First-principles data

Calculations on an ordered alloy with Cr on 1 of 16 W sites in W in Im-3m (neutral W15Cr cell of symmetry Pm-3m, in tension along [100], other stresses relaxed) with r²SCAN (remark: run without spin, though a magnetic state lies lower at the highest stress) yield an ε$_{trans}$ (⊥ load, ⊥ [010]) at ε$_{axial}$ = +1% of -0.3 %, an ε$_{trans}$ (⊥ load, ⊥ [010]) at ε$_{axial}$ = +2.5% of -0.7 %, an ε$_{trans}$ (⊥ load, ⊥ [010]) at ε$_{axial}$ = +5% of -1.3 %, an ε$_{trans}$ (⊥ load, ⊥ [010]) at ε$_{axial}$ = +7.5% of -2.0 %, an ε$_{trans}$ (⊥ load, ⊥ [010]) at ε$_{axial}$ = +10% of -2.7 % and an ε$_{trans}$ (⊥ load, ⊥ [010]) at ε$_{axial}$ = +12.5% of -3.5 %.